WTe2 (tungsten telluride), two-dimensional structure, 2L, θ = 180°, Te-over-hollow registry by rev-vdW-DF2 → calculated Eg (direct) 1.078 eV